First-principles data

Crystal; Symmetry; System; Theory; Remark; Result
intermetallic ZrTa4; No. 87; scandium on the tantalum site (Sc_Ta), 1 of 20 replaced; HSE03; -; N(E) within ~0.4 eV of EF 1.151 states/eV per atom
Rh2Ni; P-3m1; -; GGA-PBEsol; -; "polycrystalline shear wave velocity 3.527 km s⁻¹; Debye characteristic temperature from elastic data 501.8 K"
TiPtTe4; P-3m1; Bi substituting for Te (next to 3 Ti), 1 in 16; rVV10; doubtful; N(E) within ~0.4 eV of EF 0.484 states/eV per atom
trigonal K3Ta2PbO9; No. 164; rubidium-for-potassium substitution (site 1 of 2), 1 of 6 replaced; r2SCAN-L; doubtful: it includes the strain energy of another functional's geometry; substitution energy E_sub 0.29 eV
Sc8C3NS3; No. 166; neutral interstitial sulfur (S_i), 30-atom supercell, referenced to the pure elements; GGA-PBEsol; -; defect formation energy -4.19 eV
intermetallic BaZrIr; No. 129; neutral missing barium atom (V_Ba), cell size N_atoms = 24; HSE; -; N(E) within ~0.4 eV of EF 0.713 states/eV per atom
strontium tantalum oxide Sr2TaO4; No. 139; neutral interstitial tantalum (Ta_i), cell size N_atoms = 35; GGA-PBEsol; -; maximum atomic displacement in the host lattice 1.386 Å
intermetallic ZrTiCuAu3; No. 44; -; PET-OMat-S (machine-learned potential); -; "isotropic shear modulus μ (Hill approximation) 39.53 GPa; Hill-averaged Young's modulus 108.4 GPa; frequency of the highest optical mode at Γ in the computed cell 233.4 1/cm; ΔH_mix relative to Zr2CuAu3 (P4mm) and Ti2CuAu3 (P4mm) 9.772 meV per atom; isotropic Poisson ratio (VRH) 0.371; polycrystalline longitudinal sound velocity 3.901 km s⁻¹"
scheelite-type SrMoO4; -; erbium on the molybdenum site (Er_Mo), 1 of 4 replaced; r²SCAN; -; "net spin magnetic moment per cell 6 μ_B; largest local spin magnetic moment μ_spin 3.121 μ_B"
Ge3Si6C (11-20) surface; No. 160; 3.7 Å thick layer; HSE; doubtful: it includes the strain energy of another functional's geometry; surface formation energy 0.78 J m-2
Nb2CoSi2; C2/m; (010) surface, 3.7 Å film; r2SCAN+rVV10; -; theoretical energy band gap 0.00 eV
intermetallic VW2Cr3 (101) surface; No. 123; 11.2 Å thick layer; r²SCAN; -; workfunction 3.99 eV